DFT results

PbO (Fm-3m); SevenNet-l3i5 (machine-learned potential) (remark: doubtful: it includes the strain energy of another functional's geometry); energy relative to the Pbcm phase 172.6 meV per atom
cubic WO3; DFT-r2SCAN (remark: doubtful: it includes the strain energy of another functional's geometry); energy relative to the Pbcm phase 44.28 meV per atom